Relaxed structures from a DFT study of a Ga dangling bond (backed by three As) near the interface of Al2O3 on In0.5Ga0.5As(110)

They can include metastable forms and reference structures, such as a clean host or a free molecule. Learned potentials proposed many of the starting structures, and made any amorphous part.

A reaction's end (Al60As54Ga30H5In24O90, net moment 1 μB), relaxed in r2SCAN:
263
Lattice="11.849 0 0 0 12.4576 0 0.4713 -0.3127 30.4117" pbc="T T T"
As 1.664 4.146 0.107
As 1.63 8.254 0.158
As 7.346 8.277 0.164
As 1.643 0.009 0.284
As 7.814 4.163 0.433
Ga 3.098 6.215 0.462
Ga 9.064 1.919 0.647
Ga 8.884 6.474 0.657
Ga 8.92 10.038 0.727
Ga 2.788 2.123 0.826
Ga 2.745 10.319 0.772
As 7.722 12.293 0.784
H 8.541 12.319 2.06
In 0.227 4.144 2.321
In 0.278 8.235 2.415
In 6.111 4.184 2.491
As 10.442 6.214 2.537
In 6.05 8.229 2.453
In 0.17 12.371 2.468
As 10.493 2.044 2.617
As 4.46 2.13 2.601
As 4.428 6.181 2.562
As 4.397 10.275 2.581
As 10.446 10.254 2.625
In 5.847 12.409 2.679
As 1.693 4.128 4.548
As 7.612 -0.045 4.649
Ga 9.01 2.032 4.635
As 7.669 4.117 4.605
Ga 3.122 6.163 4.639
Ga 9.043 6.196 4.614
As 1.743 8.23 4.601
As 7.636 8.251 4.565
Ga 8.997 10.322 4.642
As 1.727 12.406 4.6
Ga 3.062 2.062 4.667
Ga 3.069 10.318 4.669
In 0.118 4.103 6.647
In 0.125 -0.048 6.674
As 4.445 2.036 6.726
As 10.372 2.022 6.706
In 6.07 4.098 6.699
As 4.463 6.164 6.707
As 10.372 6.177 6.7
In 6.059 8.24 6.668
In 0.116 8.251 6.655
As 4.469 10.327 6.7
As 10.37 10.334 6.693
In 6.05 -0.037 6.754
Ga 3.074 6.172 8.747
As 1.713 8.253 8.743
Ga 3.081 10.326 8.742
As 1.718 -0.051 8.76
As 7.656 -0.044 8.818
Ga 3.074 2.036 8.794
Ga 9.025 2.027 8.793
As 1.7 4.103 8.754
As 7.656 4.093 8.795
Ga 9.02 6.172 8.784
As 7.656 8.246 8.756
Ga 9.008 10.331 8.757
In 11.974 -0.054 10.842
As 4.461 6.159 10.793
In 6.058 8.229 10.833
In 11.97 8.25 10.829
As 4.487 10.323 10.774
As 10.362 10.326 10.82
In 6.043 -0.027 10.888
As 4.436 2.028 10.879
As 10.374 2.025 10.879
In 6.061 4.085 10.884
In 11.984 4.089 10.864
As 10.378 6.164 10.871
Ga 3.114 6.152 12.842
Ga 3.147 10.309 12.822
Ga 8.927 10.343 12.831
As 1.76 -0.093 12.91
As 1.763 4.082 12.935
Ga 9.009 6.17 12.949
As 1.76 8.242 12.885
As 7.619 8.231 12.942
As 7.612 -0.014 12.985
Ga 3.123 2.001 12.989
Ga 8.998 2.04 12.956
As 7.615 4.111 13.013
In 11.833 -0.102 14.825
As 4.619 10.399 14.844
In 11.931 8.307 14.903
As 10.267 10.285 14.858
As 10.448 2.055 14.992
In 12.06 4.093 15.033
As 4.391 6.148 14.95
As 10.436 6.156 15.011
In 6.016 8.185 15.034
As 4.462 1.997 15.136
In 6.029 4.076 15.141
In 6.281 0.043 15.275
Ga 2.757 10.314 16.341
Ga 2.636 6.429 16.65
As 1.604 -0.055 16.922
Ga 8.915 10.263 16.922
Ga 2.845 2.065 17.022
As 7.942 3.823 17.012
Ga 9.041 6.015 17.046
As 1.418 8.495 17.15
As 7.579 8.056 17.166
Ga 9.627 1.778 17.347
As 1.504 4.278 17.318
As 7.832 -0.012 17.422
H 4.525 11.489 17.822
H 5.247 11.65 17.954
H 7.19 3.968 18.323
O 3.569 6.619 18.312
O 10.33 9.986 18.287
O 10.87 2.831 18.48
O 3.395 1.435 18.923
O 9.977 5.542 18.895
O 10.471 0.498 19.04
O 4.976 4.047 19.148
Al 11.356 4.451 19.139
Al 10.965 11.347 19.21
Al 2.097 0.133 19.299
Al 3.78 5.266 19.395
O 5.095 9.062 19.5
Al 3.836 7.835 19.557
Al 7.032 8.442 19.591
Al 9.735 9.096 19.723
O 8.043 9.872 19.672
O 0.776 11.184 19.734
O 8.752 7.66 19.898
Al 11.175 1.826 19.988
Al 4.017 2.671 20.014
O 6.274 11.543 20.115
O 2.767 4.072 20.244
O 3.197 11.216 20.157
O 1.109 1.348 20.293
Al 8.987 6.024 20.279
O 2.27 8.333 20.341
O 5.927 2.283 20.443
Al 6.241 4.002 20.405
O 0.694 5.678 20.422
Al 4.854 10.598 20.363
O 4.501 6.498 20.509
Al 1.861 10.077 20.511
O 7.329 5.392 20.551
O 11.289 8.538 20.657
Al 6.31 0.661 20.797
O 10.936 3.596 20.774
O 10.061 10.736 20.765
Al 8.093 11.182 20.776
Al 0.771 7.372 20.914
O 8.043 0.511 21.128
O 6.641 7.964 21.353
Al 1.657 4.597 21.515
Al 5.912 6.319 21.595
O 10.669 1.174 21.703
O 3.54 2.141 21.7
Al 1.853 1.773 21.825
O 5.425 4.496 21.917
O 9.813 5.924 21.899
Al 11.176 9.943 21.975
O 5.206 0.385 22.089
O 1.191 9.958 22.146
O 4.952 10.163 22.119
Al 9.011 1.395 22.247
Al 10.199 4.19 22.274
O 7.753 10.46 22.401
O 1.133 3.189 22.549
O 8.735 3.127 22.625
Al 6.443 9.241 22.552
O 2.619 5.431 22.73
O 0.559 7.064 22.72
O 1.415 0.482 22.984
Al 4.81 1.957 23.02
Al 10.619 7.139 23.026
Al 11.465 0.408 23.079
O 5.188 6.592 23.171
O 10.413 8.868 23.174
O 11.031 11.226 23.301
Al 4.742 11.586 23.264
Al 4.323 5.019 23.352
O 8.937 0.417 23.725
Al 1.96 9.654 23.718
O 11.123 4.377 23.753
O 2.885 8.17 23.83
O 6.442 1.942 23.895
Al 1.958 6.609 23.93
Al 7.951 11.365 23.957
Al 7.581 3.282 24.125
O 4.271 3.407 24.065
O 4.083 0.719 24.187
O 6.134 8.723 24.185
O 3.204 10.877 24.152
O 6.252 11.668 24.193
Al 0.462 2.985 24.335
O 11.176 1.546 24.388
Al 4.521 7.643 24.412
Al 2.337 0.557 24.517
O 10.126 6.712 24.649
Al 10.708 10.019 24.6
O 6.91 4.742 24.657
O 3.598 6.019 24.92
O 0.689 9.663 24.91
O 2.06 2.231 24.98
O 8.854 10.246 24.959
Al 9.494 1.261 25.247
Al 5.991 0.637 25.297
Al 11.232 5.327 25.294
O 8.81 2.903 25.36
O 0.904 6.391 25.405
Al 3.692 2.785 25.604
O 12.092 3.833 25.893
Al 6.55 8.506 25.907
O 7.717 0.447 25.971
Al 3.324 11.024 25.994
O 2.044 -0.215 26.063
O 7.519 7.008 26.077
O 4.815 8.179 26.133
Al 9.269 7.028 26.18
Al 6.846 5.307 26.29
O 4.938 11.473 26.311
O 5.028 1.807 26.353
O 10.767 10.317 26.367
Al 3.776 5.606 26.656
O 2.989 3.984 26.76
O 10.187 5.637 26.782
O 2.517 9.702 26.831
Al 0.649 9.945 26.771
Al 8.98 10.095 26.792
O 10.079 1.407 26.894
O 7.131 9.818 26.929
O 5.371 5.435 27.084
Al 8.982 3.049 27.165
Al 1.178 6.82 27.155
Al 1.323 3.666 27.302
O 9.446 8.371 27.299
O 2.897 6.959 27.44
O 7.731 4.311 27.486
Al 3.733 8.562 27.532
O 12.142 8.278 27.583
Al 7.927 0.338 27.741
Al 5.759 10.737 27.703
O 0.945 1.961 27.835
Al 1.758 0.303 27.863
O 0.734 5.28 27.966
O 0.493 11.439 27.968
O 9.077 11.46 27.985
Al 4.971 1.218 28.1
O 3.407 0.547 28.234
O 6.285 -0.121 28.309
Al 11.086 1.845 28.253
O 8.028 1.993 28.276
O 10.404 3.497 28.325
Al 10.85 5.203 28.373
O 4.731 9.59 28.489
Al 10.665 8.254 28.633
Al 10.723 11.473 28.8
Al 6.947 3.331 28.865
O 5.423 2.581 29.046
O 10.51 6.609 29.36
O 10.704 0.696 29.509
O 10.584 9.808 29.501
H 4.648 5.914 29.733

A reaction's end (Al60As54Ga30H5In24O90, net moment 1 μB), relaxed in r2SCAN:
263
Lattice="11.849 0 0 0 12.4576 0 0.4713 -0.3127 30.4117" pbc="T T T"
As 1.665 4.146 0.109
As 1.629 8.254 0.158
As 7.346 8.277 0.165
As 1.641 0.009 0.286
As 7.813 4.163 0.433
Ga 3.098 6.216 0.464
Ga 9.064 1.919 0.647
Ga 8.884 6.473 0.658
Ga 8.92 10.038 0.728
Ga 2.787 2.123 0.828
Ga 2.745 10.319 0.773
As 7.722 12.293 0.785
H 8.54 12.321 2.061
In 0.229 4.145 2.323
In 0.28 8.236 2.416
In 6.112 4.184 2.492
As 10.443 6.215 2.537
In 6.051 8.23 2.454
In 0.17 12.372 2.47
As 10.494 2.046 2.617
As 4.461 2.131 2.602
As 4.429 6.182 2.563
As 4.397 10.276 2.582
As 10.447 10.255 2.626
In 5.847 12.409 2.681
As 1.696 4.13 4.549
As 7.614 -0.044 4.649
Ga 9.012 2.033 4.636
As 7.671 4.119 4.606
Ga 3.125 6.165 4.64
Ga 9.046 6.198 4.615
As 1.746 8.232 4.601
As 7.638 8.252 4.566
Ga 9 10.324 4.643
As 1.73 12.408 4.6
Ga 3.065 2.064 4.668
Ga 3.071 10.32 4.67
In 0.122 4.106 6.648
In 0.129 -0.045 6.675
As 4.449 2.039 6.727
As 10.376 2.024 6.706
In 6.074 4.1 6.7
As 4.467 6.166 6.707
As 10.376 6.179 6.701
In 6.063 8.243 6.669
In 0.12 8.254 6.656
As 4.473 10.329 6.7
As 10.374 10.337 6.693
In 6.053 -0.035 6.754
Ga 3.079 6.175 8.748
As 1.718 8.256 8.743
Ga 3.086 10.329 8.742
As 1.723 -0.048 8.761
As 7.661 -0.041 8.818
Ga 3.079 2.039 8.795
Ga 9.03 2.03 8.793
As 1.706 4.106 8.755
As 7.661 4.096 8.796
Ga 9.025 6.174 8.785
As 7.661 8.248 8.756
Ga 9.013 10.334 8.757
In 11.979 -0.051 10.842
As 4.466 6.162 10.794
In 6.064 8.232 10.833
In 11.975 8.253 10.829
As 4.492 10.326 10.774
As 10.367 10.329 10.819
In 6.048 -0.024 10.887
As 4.442 2.031 10.88
As 10.379 2.028 10.879
In 6.067 4.088 10.884
In 11.989 4.092 10.864
As 10.383 6.167 10.872
Ga 3.119 6.155 12.842
Ga 3.152 10.31 12.822
Ga 8.932 10.346 12.83
As 1.765 -0.091 12.91
As 1.768 4.084 12.936
As 1.764 8.244 12.885
As 7.625 8.233 12.942
As 7.616 -0.012 12.985
Ga 3.128 2.004 12.99
Ga 9.003 2.042 12.957
As 7.619 4.113 13.014
Ga 9.014 6.172 12.95
In 11.836 -0.099 14.823
As 4.624 10.4 14.842
As 4.394 6.151 14.95
In 11.935 8.309 14.903
As 10.27 10.287 14.858
As 10.45 2.057 14.994
In 12.063 4.095 15.033
As 10.44 6.158 15.012
In 6.021 8.187 15.033
As 4.466 2 15.137
In 6.033 4.079 15.142
In 6.284 0.045 15.274
Ga 2.762 10.316 16.34
Ga 2.639 6.431 16.648
As 1.607 -0.054 16.92
Ga 8.915 10.263 16.92
Ga 2.847 2.066 17.022
As 7.944 3.822 17.015
Ga 9.043 6.014 17.046
As 1.422 8.498 17.149
As 7.582 8.056 17.165
As 1.506 4.279 17.319
As 7.833 -0.013 17.422
Ga 9.63 1.776 17.35
H 4.521 11.498 17.822
H 5.242 11.658 17.962
H 7.19 3.973 18.324
O 3.57 6.62 18.312
O 10.329 9.987 18.287
O 10.872 2.832 18.481
O 3.392 1.435 18.922
O 9.977 5.543 18.896
O 10.472 0.499 19.038
O 4.973 4.046 19.147
Al 11.356 4.453 19.141
Al 10.962 11.347 19.211
Al 2.094 0.132 19.298
Al 3.776 5.265 19.394
O 5.093 9.062 19.499
Al 3.834 7.834 19.558
Al 7.029 8.441 19.591
Al 9.732 9.095 19.721
O 8.04 9.871 19.67
O 0.773 11.184 19.734
O 8.75 7.659 19.899
Al 11.175 1.828 19.989
Al 4.015 2.67 20.013
O 6.271 11.542 20.115
O 2.764 4.071 20.244
O 3.194 11.216 20.157
O 1.108 1.348 20.293
Al 8.985 6.024 20.279
O 2.268 8.333 20.341
O 5.925 2.282 20.438
Al 6.238 4.001 20.403
O 0.693 5.678 20.422
Al 4.85 10.598 20.363
O 4.497 6.496 20.51
Al 1.858 10.076 20.511
O 7.327 5.391 20.55
O 11.287 8.537 20.656
Al 6.308 0.66 20.795
O 10.935 3.597 20.776
O 10.057 10.736 20.765
Al 8.088 11.18 20.775
Al 0.769 7.372 20.914
O 8.041 0.51 21.127
O 6.637 7.962 21.352
Al 1.654 4.595 21.515
Al 5.91 6.317 21.595
O 10.667 1.173 21.702
O 3.538 2.139 21.699
Al 1.851 1.772 21.825
O 5.423 4.493 21.916
O 9.81 5.923 21.9
Al 11.173 9.942 21.974
O 5.205 0.386 22.089
O 1.189 9.957 22.146
O 4.949 10.163 22.119
Al 9.009 1.393 22.247
Al 10.195 4.189 22.275
O 7.75 10.458 22.401
O 1.131 3.187 22.549
O 8.732 3.126 22.625
Al 6.439 9.239 22.552
O 2.616 5.43 22.73
O 0.556 7.063 22.72
O 1.412 0.481 22.983
Al 4.808 1.956 23.02
Al 10.617 7.138 23.027
Al 11.463 0.406 23.078
O 5.187 6.589 23.171
O 10.41 8.867 23.173
O 11.029 11.224 23.3
Al 4.739 11.585 23.264
Al 4.321 5.017 23.351
O 8.934 0.416 23.724
Al 1.958 9.652 23.717
O 11.121 4.375 23.753
O 2.883 8.168 23.829
O 6.44 1.941 23.896
Al 1.956 6.608 23.93
Al 7.949 11.363 23.957
Al 7.579 3.281 24.125
O 4.268 3.405 24.065
O 4.08 0.718 24.185
O 6.131 8.721 24.185
O 3.2 10.876 24.152
O 6.25 11.667 24.193
Al 0.46 2.983 24.335
O 11.173 1.544 24.388
Al 4.519 7.641 24.412
Al 2.335 0.555 24.516
O 10.124 6.711 24.65
Al 10.706 10.018 24.6
O 6.909 4.74 24.657
O 3.595 6.017 24.92
O 0.686 9.661 24.909
O 2.057 2.228 24.98
O 8.851 10.244 24.959
Al 9.491 1.259 25.247
Al 5.991 0.637 25.296
Al 11.23 5.326 25.294
O 8.808 2.901 25.36
O 0.902 6.389 25.405
Al 3.689 2.783 25.604
O 12.089 3.831 25.893
Al 6.548 8.505 25.906
O 7.716 0.446 25.971
Al 3.322 11.021 25.994
O 2.042 -0.216 26.063
O 7.517 7.006 26.077
O 4.813 8.176 26.132
Al 9.267 7.026 26.18
Al 6.845 5.305 26.29
O 4.935 11.469 26.311
O 5.025 1.804 26.353
O 10.765 10.316 26.367
Al 3.774 5.603 26.655
O 2.987 3.982 26.76
O 10.184 5.636 26.782
O 2.515 9.699 26.831
Al 0.646 9.943 26.771
Al 8.978 10.094 26.791
O 10.078 1.405 26.894
O 7.129 9.816 26.929
O 5.368 5.433 27.083
Al 8.98 3.047 27.165
Al 1.176 6.818 27.155
Al 1.321 3.664 27.301
O 9.444 8.37 27.299
O 2.895 6.957 27.44
O 7.729 4.309 27.486
Al 3.731 8.559 27.531
O 12.14 8.276 27.582
Al 7.924 0.336 27.741
Al 5.756 10.734 27.703
O 0.943 1.959 27.835
Al 1.756 0.301 27.862
O 0.732 5.278 27.966
O 0.492 11.437 27.968
O 9.075 11.458 27.985
Al 4.968 1.215 28.1
O 3.405 0.544 28.235
O 6.283 -0.124 28.309
Al 11.084 1.843 28.253
O 8.027 1.991 28.276
O 10.402 3.495 28.325
Al 10.848 5.201 28.373
O 4.73 9.587 28.489
Al 10.663 8.252 28.634
Al 10.722 11.471 28.8
Al 6.945 3.328 28.866
O 5.421 2.578 29.045
O 10.509 6.608 29.36
O 10.703 0.694 29.509
O 10.583 9.807 29.501
H 4.648 5.916 29.734

A reaction's end (Al60As54Ga30H5In24O90, net moment 1 μB), relaxed in r2SCAN:
263
Lattice="11.849 0 0 0 12.4576 0 0.4713 -0.3127 30.4117" pbc="T T T"
As 1.66 4.121 0.139
As 1.637 8.227 0.189
As 7.364 8.271 0.185
As 1.639 12.424 0.313
As 7.822 4.154 0.434
Ga 3.103 6.185 0.487
Ga 9.077 1.911 0.649
Ga 8.902 6.466 0.667
Ga 8.942 10.041 0.729
Ga 2.741 10.29 0.83
As 7.732 12.288 0.802
Ga 2.765 2.086 0.86
H 8.539 12.303 2.084
In 0.235 4.119 2.353
In 0.288 8.212 2.444
In 6.127 4.156 2.505
In 6.067 8.202 2.474
In 0.182 12.348 2.503
As 10.496 2.021 2.633
As 4.465 2.107 2.621
As 4.443 6.154 2.583
As 10.45 6.192 2.559
As 4.413 10.245 2.624
As 10.457 10.233 2.643
In 5.852 12.387 2.704
As 1.705 4.097 4.577
As 7.679 4.083 4.625
Ga 9.052 6.164 4.638
As 1.753 8.198 4.633
As 7.647 8.217 4.59
As 1.743 12.378 4.634
Ga 3.078 2.034 4.696
Ga 9.017 1.995 4.657
Ga 3.139 6.133 4.665
Ga 3.083 10.286 4.714
Ga 9.009 10.289 4.661
As 7.618 12.377 4.673
As 10.381 1.982 6.73
In 0.129 4.062 6.675
In 6.083 4.062 6.724
As 4.474 6.127 6.735
As 10.385 6.139 6.723
In 0.132 8.213 6.693
In 6.073 8.203 6.697
As 10.386 10.297 6.712
In 0.14 12.373 6.708
As 4.46 1.998 6.758
As 4.476 10.285 6.752
In 6.059 12.377 6.781
Ga 3.08 1.989 8.825
Ga 9.033 1.98 8.823
As 1.711 4.056 8.779
As 7.669 4.051 8.82
Ga 3.086 6.127 8.78
Ga 9.035 6.13 8.809
As 1.719 8.205 8.788
As 7.671 8.204 8.782
Ga 3.093 10.277 8.808
Ga 9.027 10.288 8.78
As 1.729 12.358 8.796
As 7.665 12.365 8.844
As 4.472 6.109 10.821
As 10.378 10.278 10.843
In 6.045 -0.089 10.913
In 11.99 -0.102 10.886
As 4.442 1.97 10.905
As 10.386 1.977 10.909
In 6.062 4.026 10.901
In 11.999 4.037 10.892
As 10.394 6.113 10.892
In 6.068 8.181 10.859
In 11.988 8.207 10.89
As 4.485 10.264 10.854
As 1.792 -0.133 12.939
Ga 3.124 6.109 12.874
Ga 8.979 6.074 12.937
Ga 3.17 10.274 12.942
Ga 8.938 10.286 12.851
As 7.626 -0.074 12.991
Ga 3.141 1.963 13.028
Ga 9.015 1.963 12.992
As 1.773 4.035 12.962
As 7.594 4.023 13.036
As 1.777 8.204 12.951
As 7.631 8.156 12.957
In 11.897 8.216 14.917
As 10.293 10.235 14.86
As 4.656 10.331 14.933
In 11.926 12.254 14.896
As 10.492 1.943 15.007
As 10.397 6.047 14.971
As 4.348 6.125 14.998
In 12.052 4.006 15.058
In 6.042 8.134 15.063
As 4.476 1.934 15.163
In 5.989 4.048 15.167
In 6.297 -0.035 15.282
Ga 2.517 6.218 16.671
Ga 8.938 10.251 16.92
Ga 2.833 1.934 17.037
As 7.925 3.797 16.999
Ga 9.032 5.985 17.033
As 1.702 12.237 16.967
Ga 3.578 10.641 17.071
As 7.609 8.037 17.171
Ga 9.616 1.734 17.335
As 1.509 4.062 17.343
As 0.747 7.719 17.316
As 7.827 -0.042 17.429
H 3.11 9.282 17.896
H 4.662 11.3 18.027
O 3.534 6.623 18.234
H 7.199 3.898 18.328
O 10.346 9.995 18.285
O 10.783 2.839 18.479
O 3.409 1.447 18.934
O 9.945 5.533 18.871
O 10.5 0.499 18.999
O 4.961 4.094 19.112
Al 11.329 4.452 19.129
Al 10.979 11.35 19.212
Al 2.105 0.147 19.324
Al 3.783 5.333 19.383
Al 3.807 7.946 19.375
O 5.18 9.071 19.504
Al 7.026 8.47 19.594
Al 9.73 9.115 19.719
O 8.049 9.895 19.663
O 0.775 11.19 19.765
O 8.751 7.68 19.874
Al 11.161 1.835 19.971
Al 4.011 2.721 19.993
O 6.298 11.598 20.09
O 2.772 4.125 20.229
O 3.19 11.274 20.235
O 1.101 1.378 20.28
Al 8.972 6.047 20.257
O 2.248 8.371 20.282
Al 4.869 10.651 20.26
O 5.929 2.337 20.42
Al 6.224 4.055 20.366
O 0.662 5.68 20.395
O 4.494 6.609 20.421
O 7.316 5.426 20.515
Al 1.88 10.104 20.542
O 11.258 8.556 20.67
Al 6.319 0.714 20.765
O 10.927 3.605 20.762
Al 0.757 7.393 20.838
O 10.059 10.768 20.759
Al 8.087 11.22 20.752
O 8.053 0.558 21.101
O 6.674 7.986 21.36
Al 1.646 4.628 21.492
Al 5.867 6.384 21.544
O 10.664 1.189 21.684
O 3.538 2.179 21.681
Al 1.853 1.806 21.806
O 5.383 4.562 21.861
O 9.804 5.947 21.873
Al 11.17 9.968 21.969
O 5.23 0.443 22.07
O 4.967 10.216 22.06
Al 9.01 1.424 22.238
O 1.18 9.972 22.156
Al 10.193 4.219 22.253
O 7.754 10.5 22.384
O 1.129 3.218 22.53
Al 6.435 9.283 22.521
O 8.734 3.156 22.617
O 2.606 5.461 22.709
O 0.555 7.085 22.675
O 1.415 0.514 22.966
Al 4.813 1.993 22.997
Al 10.619 7.172 22.989
Al 11.467 0.434 23.061
O 5.161 6.636 23.134
O 10.413 8.899 23.179
Al 4.75 11.619 23.211
Al 4.309 5.059 23.318
O 11.03 11.257 23.298
O 8.928 0.449 23.715
O 11.119 4.404 23.729
Al 1.954 9.686 23.715
O 2.872 8.202 23.823
O 6.44 1.981 23.891
Al 1.942 6.645 23.895
Al 7.944 11.394 23.94
O 4.274 3.446 24.038
Al 7.584 3.315 24.116
O 3.208 10.907 24.129
O 4.085 0.753 24.159
O 6.122 8.764 24.16
O 6.243 11.697 24.178
Al 0.457 3.016 24.307
O 11.173 1.575 24.368
Al 4.513 7.678 24.387
Al 2.344 0.591 24.491
O 6.914 4.774 24.649
O 10.121 6.736 24.619
Al 10.706 10.053 24.596
O 3.597 6.05 24.899
O 0.687 9.701 24.913
O 2.058 2.264 24.963
O 8.851 10.285 24.954
Al 9.494 1.29 25.232
Al 5.982 0.669 25.275
Al 11.225 5.36 25.264
O 8.813 2.933 25.352
O 0.899 6.422 25.382
Al 3.693 2.822 25.576
O 12.083 3.864 25.866
Al 6.545 8.542 25.878
O 2.055 -0.179 26.04
O 7.705 0.481 25.963
Al 3.327 11.046 25.963
O 7.517 7.043 26.057
O 4.811 8.21 26.11
Al 9.267 7.06 26.15
O 5.008 1.83 26.34
Al 6.845 5.341 26.28
O 4.93 11.505 26.308
O 10.763 10.345 26.371
Al 3.778 5.64 26.631
O 2.989 4.017 26.737
O 10.19 5.675 26.762
O 2.517 9.736 26.82
Al 0.648 9.972 26.766
Al 8.973 10.123 26.784
O 10.081 1.429 26.881
O 7.125 9.845 26.917
O 5.369 5.472 27.075
Al 1.178 6.844 27.132
Al 8.979 3.075 27.152
Al 1.32 3.693 27.259
O 9.444 8.394 27.286
O 2.895 6.99 27.425
O 7.728 4.338 27.479
Al 3.734 8.59 27.509
O 12.145 8.301 27.58
Al 7.912 0.364 27.728
Al 5.752 10.762 27.693
Al 1.757 0.342 27.814
O 0.94 1.995 27.815
O 0.74 5.299 27.948
O 0.494 11.483 27.957
O 9.068 11.488 27.983
Al 4.956 1.245 28.088
Al 11.082 1.875 28.241
O 6.275 -0.095 28.306
O 3.387 0.587 28.256
O 8.033 2.016 28.268
O 10.4 3.527 28.31
Al 10.853 5.231 28.348
O 4.732 9.606 28.478
Al 10.661 8.272 28.62
Al 10.719 11.5 28.786
Al 6.949 3.351 28.854
O 5.425 2.607 29.029
O 10.511 6.625 29.354
O 10.698 0.728 29.505
O 10.583 9.83 29.491
H 4.648 5.881 29.756
